Relaxed structures from a DFT study of SiH3Cl adsorbed on Si-terminated CoSi2(111) precovered with 1.8 PF3 per nm²

They can include metastable forms and reference structures, such as a clean host or a free molecule. Learned potentials proposed many of the starting structures, and made any amorphous part.

A slab (ClCo36F6H3P2Si73), relaxed in rev-vdW-DF2 with the first 54 atoms held:
121
Lattice="11.3475 0 0 -5.6737 9.8272 0 0 0 30" pbc="T T F"
Si 0 2.184 6
Si 3.783 2.184 6
Si 7.565 2.184 6
Si -1.891 5.46 6
Si 1.891 5.46 6
Si 5.674 5.46 6
Si -3.782 8.735 6
Si 0 8.735 6
Si 3.783 8.735 6
Co 1.891 1.092 6.772
Co 5.674 1.092 6.772
Co 9.456 1.092 6.772
Co 0 4.368 6.772
Co 3.783 4.368 6.772
Co 7.565 4.368 6.772
Co -1.891 7.643 6.772
Co 1.891 7.643 6.772
Co 5.674 7.643 6.772
Si 0 0 7.544
Si 3.783 0 7.544
Si 7.565 0 7.544
Si -1.891 3.276 7.544
Si 1.891 3.276 7.544
Si 5.674 3.276 7.544
Si -3.783 6.552 7.544
Si 0 6.552 7.544
Si 3.783 6.552 7.544
Si 1.891 1.092 9.088
Si 5.674 1.092 9.088
Si 9.456 1.092 9.088
Si 0 4.368 9.088
Si 3.783 4.368 9.088
Si 7.565 4.368 9.088
Si -1.891 7.643 9.088
Si 1.891 7.643 9.088
Si 5.674 7.643 9.088
Co 0 0 9.861
Co 3.783 0 9.861
Co 7.565 0 9.861
Co -1.891 3.276 9.861
Co 1.891 3.276 9.861
Co 5.674 3.276 9.861
Co -3.783 6.552 9.861
Co 0 6.552 9.861
Co 3.783 6.552 9.861
Si 0 2.184 10.633
Si 3.783 2.184 10.633
Si 7.565 2.184 10.633
Si -1.891 5.46 10.633
Si 1.891 5.46 10.633
Si 5.674 5.46 10.633
Si -3.782 8.735 10.633
Si 0 8.735 10.633
Si 3.783 8.735 10.633
Si -1.859 3.258 12.188
Si 1.903 3.292 12.186
Si 5.663 3.256 12.187
Si 0.012 6.546 12.175
Si 3.794 6.542 12.173
Si -3.77 6.57 12.187
Si -1.861 9.81 12.187
Si 1.902 9.819 12.174
Si 5.665 9.81 12.186
Co 7.576 2.176 12.915
Co -1.878 5.454 12.915
Co 5.684 5.452 12.915
Co 0.039 2.163 12.961
Co 3.764 2.162 12.964
Co 1.902 5.483 12.966
Co 0.035 8.716 12.962
Co 3.766 8.711 12.962
Co -3.773 8.763 12.963
Si 5.681 1.087 13.697
Si 9.462 1.086 13.688
Si 0.006 4.365 13.698
Si 3.79 4.364 13.698
Si 7.572 4.364 13.675
Si -1.883 7.64 13.695
Si 5.679 7.638 13.695
Si 1.897 1.089 13.789
Si 1.895 7.64 13.763
Si 7.563 2.211 15.206
Si -1.915 5.45 15.204
Si 5.693 5.447 15.205
Si 0.02 2.171 15.274
Si 3.761 2.175 15.279
Si 1.887 5.519 15.269
Si 0.049 8.708 15.264
Si 3.727 8.704 15.264
Si -3.786 8.76 15.276
Co 5.671 1.095 15.996
Co 9.454 1.09 15.98
Co -0.007 4.367 15.998
Co 3.778 4.37 15.997
Co 7.563 4.371 15.989
Co -1.894 7.648 15.991
Co 5.668 7.645 15.992
Co 1.886 1.094 16.4
Co 1.884 7.646 16.397
Si 5.574 9.776 16.646
Si 7.563 0.123 16.671
Si 5.68 3.285 16.675
Si 9.439 3.276 16.664
Si 1.886 3.384 16.652
Si -0.11 6.495 16.672
Si 3.877 6.496 16.675
Si 7.558 6.545 16.664
Si -1.806 9.778 16.651
P 1.872 1.095 18.469
P 1.873 7.654 18.464
F 0.682 1.773 19.26
F 3.052 1.781 19.27
H -1.878 5.538 19.28
F 1.867 6.288 19.266
F 0.686 8.339 19.258
F 3.054 8.337 19.266
F -3.799 9.552 19.262
H 7.095 5.262 19.829
Cl 8.668 2.807 19.853
Si 8.486 4.855 20.164
H -2.559 5.116 21.595

A slab (ClCo36F6H3P2Si73), relaxed in rev-vdW-DF2 with the first 54 atoms held:
121
Lattice="11.3475 0 0 -5.6737 9.8272 0 0 0 30" pbc="T T F"
Si 0 2.184 6
Si 3.783 2.184 6
Si 7.565 2.184 6
Si -1.891 5.46 6
Si 1.891 5.46 6
Si 5.674 5.46 6
Si -3.782 8.735 6
Si 0 8.735 6
Si 3.783 8.735 6
Co 1.891 1.092 6.772
Co 5.674 1.092 6.772
Co 9.456 1.092 6.772
Co 0 4.368 6.772
Co 3.783 4.368 6.772
Co 7.565 4.368 6.772
Co -1.891 7.643 6.772
Co 1.891 7.643 6.772
Co 5.674 7.643 6.772
Si 0 0 7.544
Si 3.783 0 7.544
Si 7.565 0 7.544
Si -1.891 3.276 7.544
Si 1.891 3.276 7.544
Si 5.674 3.276 7.544
Si -3.783 6.552 7.544
Si 0 6.552 7.544
Si 3.783 6.552 7.544
Si 1.891 1.092 9.088
Si 5.674 1.092 9.088
Si 9.456 1.092 9.088
Si 0 4.368 9.088
Si 3.783 4.368 9.088
Si 7.565 4.368 9.088
Si -1.891 7.643 9.088
Si 1.891 7.643 9.088
Si 5.674 7.643 9.088
Co 0 0 9.861
Co 3.783 0 9.861
Co 7.565 0 9.861
Co -1.891 3.276 9.861
Co 1.891 3.276 9.861
Co 5.674 3.276 9.861
Co -3.783 6.552 9.861
Co 0 6.552 9.861
Co 3.783 6.552 9.861
Si 0 2.184 10.633
Si 3.783 2.184 10.633
Si 7.565 2.184 10.633
Si -1.891 5.46 10.633
Si 1.891 5.46 10.633
Si 5.674 5.46 10.633
Si -3.782 8.735 10.633
Si 0 8.735 10.633
Si 3.783 8.735 10.633
Si -1.86 3.257 12.188
Si 1.903 3.29 12.186
Si 5.665 3.255 12.187
Si 0.013 6.547 12.174
Si 3.798 6.545 12.173
Si -3.768 6.57 12.187
Si -1.86 9.809 12.187
Si 1.902 9.819 12.174
Si 5.667 9.809 12.186
Co 7.577 2.175 12.917
Co -1.878 5.454 12.916
Co 5.687 5.452 12.914
Co 0.038 2.16 12.96
Co 3.765 2.161 12.964
Co 1.906 5.485 12.96
Co 0.036 8.715 12.963
Co 3.767 8.714 12.963
Co -3.77 8.762 12.964
Si 5.682 1.086 13.699
Si 9.462 1.087 13.696
Si 0.01 4.365 13.686
Si 3.792 4.365 13.694
Si 7.573 4.363 13.678
Si -1.882 7.639 13.699
Si 5.681 7.638 13.693
Si 1.898 1.089 13.789
Si 1.896 7.641 13.762
Si 7.563 2.21 15.206
Si -1.912 5.446 15.206
Si 5.697 5.445 15.203
Si 0.02 2.172 15.271
Si 3.763 2.173 15.278
Si 1.893 5.52 15.262
Si 0.049 8.707 15.267
Si 3.729 8.708 15.265
Si -3.782 8.76 15.277
Co 5.67 1.092 15.998
Co 9.455 1.095 15.995
Co 0.003 4.368 15.976
Co 3.782 4.37 15.99
Co 7.564 4.369 15.994
Co -1.893 7.643 16
Co 5.671 7.646 15.988
Co 1.887 1.094 16.397
Co 1.889 7.644 16.396
Si 1.889 3.388 16.643
Si 5.578 9.774 16.646
Si 7.562 0.12 16.672
Si 5.68 3.284 16.675
Si 9.446 3.287 16.671
Si -0.103 6.491 16.67
Si 3.884 6.494 16.668
Si 7.558 6.543 16.663
Si -1.807 9.776 16.657
P 1.855 1.123 18.463
P 1.906 7.644 18.463
F 0.678 1.84 19.24
F 3.048 1.778 19.271
F 1.917 6.278 19.261
F 0.728 8.327 19.272
F 3.095 8.332 19.251
F -3.865 9.587 19.275
H 7.548 6.456 19.527
Cl -1.337 4.962 19.866
H -1.847 7.807 20.12
Si -2.579 6.544 20.379
H -2.93 6.405 21.817

A slab (ClCo36F6H3P2Si73), relaxed in rev-vdW-DF2 with the first 54 atoms held:
121
Lattice="11.3475 0 0 -5.6737 9.8272 0 0 0 30" pbc="T T F"
Si 0 2.184 6
Si 3.783 2.184 6
Si 7.565 2.184 6
Si -1.891 5.46 6
Si 1.891 5.46 6
Si 5.674 5.46 6
Si -3.782 8.735 6
Si 0 8.735 6
Si 3.783 8.735 6
Co 1.891 1.092 6.772
Co 5.674 1.092 6.772
Co 9.456 1.092 6.772
Co 0 4.368 6.772
Co 3.783 4.368 6.772
Co 7.565 4.368 6.772
Co -1.891 7.643 6.772
Co 1.891 7.643 6.772
Co 5.674 7.643 6.772
Si 0 0 7.544
Si 3.783 0 7.544
Si 7.565 0 7.544
Si -1.891 3.276 7.544
Si 1.891 3.276 7.544
Si 5.674 3.276 7.544
Si -3.783 6.552 7.544
Si 0 6.552 7.544
Si 3.783 6.552 7.544
Si 1.891 1.092 9.088
Si 5.674 1.092 9.088
Si 9.456 1.092 9.088
Si 0 4.368 9.088
Si 3.783 4.368 9.088
Si 7.565 4.368 9.088
Si -1.891 7.643 9.088
Si 1.891 7.643 9.088
Si 5.674 7.643 9.088
Co 0 0 9.861
Co 3.783 0 9.861
Co 7.565 0 9.861
Co -1.891 3.276 9.861
Co 1.891 3.276 9.861
Co 5.674 3.276 9.861
Co -3.783 6.552 9.861
Co 0 6.552 9.861
Co 3.783 6.552 9.861
Si 0 2.184 10.633
Si 3.783 2.184 10.633
Si 7.565 2.184 10.633
Si -1.891 5.46 10.633
Si 1.891 5.46 10.633
Si 5.674 5.46 10.633
Si -3.782 8.735 10.633
Si 0 8.735 10.633
Si 3.783 8.735 10.633
Si 3.795 0.018 12.187
Si -1.88 3.267 12.174
Si 1.884 3.257 12.186
Si 5.704 3.257 12.187
Si 0.032 6.532 12.188
Si 7.556 6.531 12.187
Si 3.794 6.567 12.186
Si -5.659 9.821 12.173
Si 1.904 9.821 12.174
Co -1.879 5.45 12.915
Co -3.77 8.729 12.916
Co 0.013 8.729 12.915
Co -0.015 2.162 12.965
Co 3.793 2.21 12.964
Co 7.6 2.162 12.962
Co 1.93 5.436 12.961
Co 5.655 5.437 12.963
Co 3.796 8.761 12.962
Si 1.898 1.087 13.698
Si 5.682 1.087 13.697
Si 0.006 4.362 13.697
Si 7.573 4.362 13.694
Si -1.884 7.638 13.676
Si 1.9 7.641 13.689
Si 5.682 7.641 13.695
Si 9.461 1.09 13.762
Si 3.789 4.363 13.789
Si -1.893 5.485 15.204
Si -3.76 8.723 15.205
Si -0.024 8.722 15.206
Si -0.052 2.156 15.268
Si 3.781 2.205 15.278
Si 7.614 2.153 15.264
Si 1.914 5.447 15.273
Si 5.652 5.45 15.276
Si 3.783 8.797 15.265
Co 1.888 1.094 15.996
Co 5.671 1.092 15.995
Co -0.001 4.372 15.996
Co 7.561 4.367 15.99
Co -1.894 7.642 15.991
Co 1.893 7.645 15.981
Co 5.67 7.646 15.992
Co 9.452 1.095 16.397
Co 3.78 4.369 16.398
Si 5.761 3.225 16.649
Si 3.778 6.661 16.646
Si 1.796 3.225 16.651
Si -1.895 3.397 16.669
Si -3.779 6.559 16.665
Si -0.007 6.564 16.665
Si -5.577 9.771 16.674
Si -1.895 9.816 16.675
Si 1.785 9.767 16.671
P 9.444 1.103 18.464
P 3.777 4.375 18.466
H -1.881 5.314 19.19
F -0.72 1.788 19.264
F 8.26 1.793 19.259
F 3.781 3.009 19.264
F 2.594 5.061 19.262
F 4.965 5.061 19.259
F 3.766 9.566 19.268
H -2.955 7.405 19.891
Cl -0.042 7.449 19.896
Si -1.847 6.449 20.154
H -1.889 5.957 21.556

A slab (ClCo36F6H3P2Si73), relaxed in rev-vdW-DF2 with the first 54 atoms held:
121
Lattice="11.3475 0 0 -5.6737 9.8272 0 0 0 30" pbc="T T F"
Si 0 2.184 6
Si 3.783 2.184 6
Si 7.565 2.184 6
Si -1.891 5.46 6
Si 1.891 5.46 6
Si 5.674 5.46 6
Si -3.782 8.735 6
Si 0 8.735 6
Si 3.783 8.735 6
Co 1.891 1.092 6.772
Co 5.674 1.092 6.772
Co 9.456 1.092 6.772
Co 0 4.368 6.772
Co 3.783 4.368 6.772
Co 7.565 4.368 6.772
Co -1.891 7.643 6.772
Co 1.891 7.643 6.772
Co 5.674 7.643 6.772
Si 0 0 7.544
Si 3.783 0 7.544
Si 7.565 0 7.544
Si -1.891 3.276 7.544
Si 1.891 3.276 7.544
Si 5.674 3.276 7.544
Si -3.783 6.552 7.544
Si 0 6.552 7.544
Si 3.783 6.552 7.544
Si 1.891 1.092 9.088
Si 5.674 1.092 9.088
Si 9.456 1.092 9.088
Si 0 4.368 9.088
Si 3.783 4.368 9.088
Si 7.565 4.368 9.088
Si -1.891 7.643 9.088
Si 1.891 7.643 9.088
Si 5.674 7.643 9.088
Co 0 0 9.861
Co 3.783 0 9.861
Co 7.565 0 9.861
Co -1.891 3.276 9.861
Co 1.891 3.276 9.861
Co 5.674 3.276 9.861
Co -3.783 6.552 9.861
Co 0 6.552 9.861
Co 3.783 6.552 9.861
Si 0 2.184 10.633
Si 3.783 2.184 10.633
Si 7.565 2.184 10.633
Si -1.891 5.46 10.633
Si 1.891 5.46 10.633
Si 5.674 5.46 10.633
Si -3.782 8.735 10.633
Si 0 8.735 10.633
Si 3.783 8.735 10.633
Si 3.796 0.018 12.187
Si -1.88 3.267 12.174
Si 1.884 3.257 12.186
Si 5.704 3.257 12.187
Si 0.032 6.532 12.188
Si 7.556 6.531 12.187
Si 3.794 6.567 12.186
Si -5.659 9.821 12.173
Si 1.904 9.821 12.174
Co -1.879 5.45 12.915
Co -3.77 8.729 12.916
Co 0.013 8.728 12.915
Co -0.014 2.162 12.965
Co 3.793 2.21 12.964
Co 7.6 2.162 12.961
Co 1.93 5.436 12.961
Co 5.656 5.437 12.963
Co 3.796 8.761 12.962
Si 1.898 1.086 13.698
Si 5.682 1.087 13.697
Si 0.007 4.362 13.696
Si 7.573 4.361 13.694
Si -1.883 7.638 13.676
Si 1.9 7.641 13.689
Si 5.682 7.641 13.695
Si 9.462 1.089 13.762
Si 3.789 4.363 13.789
Si -1.893 5.485 15.204
Si -3.76 8.723 15.205
Si -0.024 8.722 15.206
Si -0.052 2.156 15.268
Si 3.781 2.205 15.278
Si 7.615 2.153 15.264
Si 1.914 5.447 15.273
Si 5.652 5.45 15.275
Si 3.783 8.797 15.265
Co 1.888 1.094 15.996
Co 5.672 1.092 15.995
Co -0.001 4.372 15.995
Co 7.562 4.367 15.989
Co -1.893 7.642 15.991
Co 1.893 7.645 15.982
Co 5.67 7.646 15.992
Co 9.453 1.095 16.397
Co 3.781 4.369 16.397
Si 5.762 3.225 16.648
Si 3.778 6.661 16.647
Si 1.796 3.225 16.651
Si -1.895 3.397 16.668
Si -3.779 6.559 16.665
Si -0.007 6.564 16.665
Si -5.577 9.771 16.674
Si -1.895 9.816 16.675
Si 1.785 9.767 16.671
P 9.444 1.104 18.464
P 3.781 4.374 18.466
H -1.886 5.271 19.175
F -0.72 1.789 19.263
F 8.261 1.795 19.258
F 3.786 3.007 19.263
F 2.598 5.058 19.263
F 4.969 5.06 19.258
F 3.765 9.568 19.268
H -2.936 7.363 19.91
Cl -0.022 7.378 19.895
Si -1.836 6.393 20.154
H -1.873 5.885 21.549

A slab (ClCo36F6H3P2Si73), relaxed in rev-vdW-DF2 with the first 54 atoms held:
121
Lattice="11.3475 0 0 -5.6737 9.8272 0 0 0 30" pbc="T T F"
Si 0 2.184 6
Si 3.783 2.184 6
Si 7.565 2.184 6
Si -1.891 5.46 6
Si 1.891 5.46 6
Si 5.674 5.46 6
Si -3.782 8.735 6
Si 0 8.735 6
Si 3.783 8.735 6
Co 1.891 1.092 6.772
Co 5.674 1.092 6.772
Co 9.456 1.092 6.772
Co 0 4.368 6.772
Co 3.783 4.368 6.772
Co 7.565 4.368 6.772
Co -1.891 7.643 6.772
Co 1.891 7.643 6.772
Co 5.674 7.643 6.772
Si 0 0 7.544
Si 3.783 0 7.544
Si 7.565 0 7.544
Si -1.891 3.276 7.544
Si 1.891 3.276 7.544
Si 5.674 3.276 7.544
Si -3.783 6.552 7.544
Si 0 6.552 7.544
Si 3.783 6.552 7.544
Si 1.891 1.092 9.088
Si 5.674 1.092 9.088
Si 9.456 1.092 9.088
Si 0 4.368 9.088
Si 3.783 4.368 9.088
Si 7.565 4.368 9.088
Si -1.891 7.643 9.088
Si 1.891 7.643 9.088
Si 5.674 7.643 9.088
Co 0 0 9.861
Co 3.783 0 9.861
Co 7.565 0 9.861
Co -1.891 3.276 9.861
Co 1.891 3.276 9.861
Co 5.674 3.276 9.861
Co -3.783 6.552 9.861
Co 0 6.552 9.861
Co 3.783 6.552 9.861
Si 0 2.184 10.633
Si 3.783 2.184 10.633
Si 7.565 2.184 10.633
Si -1.891 5.46 10.633
Si 1.891 5.46 10.633
Si 5.674 5.46 10.633
Si -3.782 8.735 10.633
Si 0 8.735 10.633
Si 3.783 8.735 10.633
Si 0.014 0.018 12.187
Si 1.923 3.257 12.186
Si 5.685 3.268 12.174
Si 9.449 3.259 12.187
Si -3.749 6.533 12.188
Si 3.774 6.532 12.187
Si 0.011 6.567 12.186
Si -1.878 9.82 12.174
Si 1.904 9.82 12.174
Co 5.687 5.452 12.915
Co -3.768 8.729 12.916
Co 3.794 8.729 12.914
Co 0.012 2.211 12.963
Co 3.819 2.161 12.961
Co 7.55 2.163 12.963
Co -1.853 5.438 12.964
Co 1.872 5.437 12.962
Co 0.012 8.759 12.965
Si 1.901 1.087 13.696
Si 9.463 1.087 13.692
Si 3.791 4.362 13.69
Si 7.571 4.362 13.696
Si -1.883 7.641 13.698
Si 1.9 7.64 13.696
Si 5.682 7.639 13.676
Si 5.68 1.088 13.762
Si 0.006 4.364 13.789
Si 5.675 5.487 15.205
Si -3.804 8.722 15.205
Si 3.805 8.724 15.203
Si 0 2.208 15.276
Si 3.835 2.152 15.263
Si 7.512 2.157 15.265
Si -1.872 5.449 15.277
Si 1.869 5.448 15.275
Si 0 8.794 15.268
Co 1.891 1.093 15.994
Co 9.453 1.095 15.988
Co 3.78 4.366 15.982
Co 7.563 4.37 15.994
Co -1.892 7.644 15.997
Co 1.892 7.643 15.995
Co 5.67 7.646 15.991
Co 5.673 1.094 16.397
Co -0.002 4.369 16.397
Si 1.981 3.227 16.647
Si 9.361 3.224 16.647
Si 5.669 3.398 16.671
Si 3.79 6.552 16.664
Si 7.549 6.56 16.676
Si 0 6.659 16.651
Si -1.996 9.771 16.673
Si 1.991 9.771 16.669
Si 5.67 9.821 16.665
P 5.677 1.097 18.463
P -0.009 4.367 18.466
H 3.636 8.831 19.193
F 4.499 1.783 19.268
F 6.867 1.777 19.258
F -0.009 2.995 19.258
F -1.195 5.047 19.262
F 1.175 5.048 19.264
F 0.006 9.557 19.264
Cl 4.503 6.149 19.892
H 5.977 8.662 19.906
Si 4.583 8.21 20.16
H 4.177 8.494 21.561

A slab (Co36F6P2Si72), relaxed in rev-vdW-DF2 with the first 54 atoms held:
116
Lattice="11.3475 0 0 -5.6737 9.8272 0 0 0 30" pbc="T T F"
Si 0 2.184 6
Si 3.783 2.184 6
Si 7.565 2.184 6
Si -1.891 5.46 6
Si 1.891 5.46 6
Si 5.674 5.46 6
Si -3.782 8.735 6
Si 0 8.735 6
Si 3.783 8.735 6
Co 1.891 1.092 6.772
Co 5.674 1.092 6.772
Co 9.456 1.092 6.772
Co 0 4.368 6.772
Co 3.783 4.368 6.772
Co 7.565 4.368 6.772
Co -1.891 7.643 6.772
Co 1.891 7.643 6.772
Co 5.674 7.643 6.772
Si 0 0 7.544
Si 3.783 0 7.544
Si 7.565 0 7.544
Si -1.891 3.276 7.544
Si 1.891 3.276 7.544
Si 5.674 3.276 7.544
Si -3.783 6.552 7.544
Si 0 6.552 7.544
Si 3.783 6.552 7.544
Si 1.891 1.092 9.088
Si 5.674 1.092 9.088
Si 9.456 1.092 9.088
Si 0 4.368 9.088
Si 3.783 4.368 9.088
Si 7.565 4.368 9.088
Si -1.891 7.643 9.088
Si 1.891 7.643 9.088
Si 5.674 7.643 9.088
Co 0 0 9.861
Co 3.783 0 9.861
Co 7.565 0 9.861
Co -1.891 3.276 9.861
Co 1.891 3.276 9.861
Co 5.674 3.276 9.861
Co -3.783 6.552 9.861
Co 0 6.552 9.861
Co 3.783 6.552 9.861
Si 0 2.184 10.633
Si 3.783 2.184 10.633
Si 7.565 2.184 10.633
Si -1.891 5.46 10.633
Si 1.891 5.46 10.633
Si 5.674 5.46 10.633
Si -3.782 8.735 10.633
Si 0 8.735 10.633
Si 3.783 8.735 10.633
Si 3.796 0.018 12.187
Si -1.88 3.268 12.175
Si 1.884 3.259 12.186
Si 5.705 3.258 12.186
Si 0.032 6.533 12.188
Si 7.556 6.531 12.187
Si 3.794 6.566 12.186
Si -5.66 9.819 12.174
Si 1.903 9.821 12.175
Co -1.879 5.452 12.916
Co -3.769 8.728 12.916
Co 0.013 8.728 12.917
Co -0.015 2.161 12.963
Co 3.794 2.211 12.962
Co 7.601 2.163 12.961
Co 1.929 5.437 12.962
Co 5.656 5.437 12.962
Co 3.795 8.759 12.962
Si 1.898 1.086 13.694
Si 5.683 1.087 13.695
Si 0.006 4.362 13.694
Si 7.574 4.362 13.695
Si -1.883 7.639 13.681
Si 1.899 7.641 13.694
Si 5.682 7.64 13.694
Si 9.462 1.089 13.762
Si 3.789 4.364 13.789
Si -1.891 5.487 15.206
Si -3.759 8.722 15.205
Si -0.024 8.722 15.206
Si -0.052 2.155 15.265
Si 3.781 2.206 15.275
Si 7.615 2.155 15.263
Si 1.91 5.449 15.274
Si 5.654 5.45 15.275
Si 3.781 8.795 15.265
Co 1.888 1.093 15.991
Co 5.672 1.093 15.992
Co -0.001 4.369 15.991
Co 7.563 4.369 15.992
Co -1.893 7.645 15.999
Co 1.89 7.644 15.991
Co 5.671 7.645 15.991
Co 9.453 1.094 16.391
Co 3.78 4.369 16.394
Si 1.797 3.224 16.645
Si 5.76 3.226 16.646
Si 3.78 6.659 16.645
Si -1.894 3.396 16.668
Si -3.779 6.559 16.672
Si -0.012 6.558 16.674
Si -5.576 9.771 16.669
Si -1.896 9.82 16.672
Si 1.786 9.77 16.668
P 9.448 1.096 18.46
P 3.774 4.373 18.464
F -0.715 1.78 19.257
F 8.264 1.78 19.256
F 3.774 3.005 19.257
F 2.589 5.057 19.256
F 4.959 5.057 19.257
F 3.775 9.556 19.257
